DFT results

Within PBEsol, the (100) surface of SrTe3 (P-421m) (3.9 Å film) is found to have a mean distance to the nearest neighbour of 3.096 Å, a distance between the film's outermost nuclei of 2.748 Å and a shortest distance between two atoms of 3.033 Å.
a CoFe2Mn2(11-20) slab (R3m, rhombohedral) (film thickness 6.1 Å) was studied in PBEsol (remark: doubtful), where its mean distance to the nearest neighbour equals 2.350 Å, its distance between the film's outermost nuclei equals 4.994 Å and its shortest distance between two atoms equals 2.314 Å.
Within PBEsol, a (10-10) thin film of SnAgLu (~8 Å thick, outermost Ag replaced by Au) is found to have a mean distance to the nearest neighbour of 2.827 Å, a height between the outermost atoms of 6.857 Å and a distance from a replaced site to the nearest atom of the rest of the film of 2.733 Å.
Within r2SCAN, a Nb2TaGe2(100) slab (P4/mbm, tetragonal) (film thickness 3.4 Å) is found to have a mean distance to the nearest neighbour of 2.707 Å, a distance between the film's outermost nuclei of 2.275 Å and a shortest distance between two atoms of 2.680 Å.